At the PET-MAD-S 1.6 (machine-learned potential) level, Al$_{4}$AuZnY$_{2}$ (space group Pm, No. 6) shows an average volume per atom of 19.2 Å³/atom. According to DFT (r2SCAN), CoTiSi$_{4}$ (space group R$\bar{3}$m, No. 166) has an average volume per atom of 14.4 Å³/atom. According to hybrid DFT (HSE06), BiSn$_{5}$In$_{2}$Ni$_{4}$ (space group P$\bar{4}$2m, No. 111) has an average volume per atom of 20.3 Å³/atom. According to DFT (r2SCAN), Ti6CoNi2Pd3 (space group Cmmm) has an average volume per atom of 14.2 Å³/atom.